{"formula": "MgCd3S2Se2", "sg": "#160", "case": "Ag substitutional on Mg (AgMg), 1 out of 4", "xc": "r²SCAN", "lattice constant a [angstrom]": 4.209, "c-axis lattice parameter [angstrom]": 41.32, "⟨d_NN⟩ (dopant site, 4-fold coordination) [angstrom]": 2.589, "volume change per atom [%]": -0.016}
{"formula": "B19′ NiTi", "xc": "PBEsol", "minimum nearest-neighbour distance [angstrom]": 2.511}
{"formula": "D03 Fe3Ga", "case": "Ge substitutional on Ga (GeGa), 1 out of 8", "xc": "r2SCAN+rVV10", "ΔE_sub [eV]": 0.18}
{"formula": "AlB2-type ScB2", "sg": "P6/mmm", "case": "Pb substituting for Sc, 1 in 8", "xc": "LAK", "electronic density of states near the Fermi level (within about 0.4 eV) [states/eV per atom]": 0.292}
{"formula": "Y3Ru3Ga8", "sg": "#12", "case": "Ca substitutional on Y (CaY) (16-fold site), 1 out of 6", "xc": "PBEsol", "electronic density of states near the Fermi level (within about 0.4 eV) [states/eV per atom]": 0.524}
{"formula": "Ba2LaRuO6", "sg": "#148", "case": "Lu substitutional on Ba (LuBa), 1 out of 6", "xc": "PBE0", "remark": "not the ground state", "calculated energy gap between occupied and unoccupied states [eV]": 0.383, "net magnetic moment of the simulation cell (spin only) [μB]": 8, "highest spin magnetic moment among all atomic sites [μB]": 1.840}
{"formula": "Hg2ZnSeTe2 (010) surface", "sg": "#8", "case": "slab thickness = 8.8 Å", "xc": "PBEsol+D3", "calculated VBM–CBM gap [eV]": 1.22}
{"formula": "Mg2SnSiP4", "sg": "#82", "xc": "HSE06", "calculated widest band gap in the vicinity of the Fermi level [eV]": 2.338, "calculated energy gap between occupied and unoccupied states [eV]": 2.338}